First-principles data

AlSb in F$\bar{4}$3m, W on the Al site (W$_\text{Al}$), q = +1, 2 unpaired spins
functional: r2SCAN meta-GGA
W off-site displacement Δr: 0.01 angstrom